Computed values

When calcium osmium nitride (Ca5Os2N6) (I4/mmm, No. 139) is calculated with PBE, the magnetic moment is 0.0 μ_B/atom. When WReCo3Ni3 intermetallic (P-6m2, No. 187) is calculated with r²SCAN, the magnetic moment is 0.0 μ_B/atom. When Ca2Pt2Hg intermetallic (C2/c, No. 15) is calculated with r²SCAN, the magnetic moment is 0.0 μ_B/atom. When antiperovskite Ti3InN is calculated with r²SCAN, the magnetic moment is 0.0 μ_B/atom. When KTl2VO4 (P-1) is calculated with r²SCAN+rVV10, the magnetic moment is 0.0 μ_B/atom. We ran r²SCAN on V3Ni6C2 (I4/mmm) (remark: the magnetic order is undecided) and found that its magnetic moment is 0.0 μ_B/atom. When LaMn2AcO6 (R32) is calculated with r²SCAN, the magnetic moment is 0.8 μ_B/atom. We ran r²SCAN on YGeB (P-6m2, No. 187) and found that its magnetic moment is 0.0 μ_B/atom. We ran r²SCAN+U on Co5O4(AsO4)2 (P-1) and found that its magnetic moment is 0.0 μ_B/atom. When aluminum oxide (Pbcn, No. 60) is calculated with PBE, the magnetic moment is 0.0 μ_B/atom. When Ta3Ni4Be2Si2 (Immm) is calculated with PBE, the magnetic moment is 0.0 μ_B/atom. When Hf2SbS4Br3 (P-3, No. 147) is calculated with PBE, the magnetic moment is 0.0 μ_B/atom. We ran r²SCAN+U+rVV10 on TlMnO(OH)3 (P-1, No. 2) and found that its magnetic moment is 0.0 μ_B/atom. When sodium yttrium indium telluride (NaY2InTe4) (C2/m, No. 12) is calculated with HSEsol, the magnetic moment is 0.0 μ_B/atom. When AgPI2F6 (P2/m) is calculated with r²SCAN, the magnetic moment is 0.0 μ_B/atom. We ran r²SCAN on RbMnOF (Cc, No. 9) and found that its magnetic moment is 0.0 μ_B/atom. We ran r²SCAN+rVV10 on potassium copper fluoride (KCuF4) (Cmc21, No. 36) and found that its magnetic moment is 0.0 μ_B/atom. We ran r²SCAN on CaY2H4 (P-3m1) and found that its magnetic moment is 0.2 μ_B/atom. We ran r²SCAN on sodium yttrium carbonate (R-3c, No. 167) and found that its magnetic moment is 0.0 μ_B/atom. We ran r²SCAN on lanthanum silver fluoride (LaAg3F12) (R3, No. 146) and found that its magnetic moment is 0.0 μ_B/atom. We ran r²SCAN on Ti4CN3 (I4/mmm) and found that its magnetic moment is 0.0 μ_B/atom. When lead zinc fluoride (Pb2ZnF6) (Imm2, No. 44) is calculated with HSE06, the magnetic moment is 0.0 μ_B/atom. When Sm3Bi intermetallic (Pm-3m, No. 221) is calculated with r²SCAN (remark: 4f moments left out), the magnetic moment is 0.1 μ_B/atom. When Ru3Ga2Ge3 (P-4n2) is calculated with r²SCAN, the magnetic moment is 0.0 μ_B/atom.